{"compound": "K2Li2ThS4", "space_group": "C2/m", "method": "DFT (r2SCAN)", "remark": "doubtful", "effective mass of electrons [m_0]": 1.00}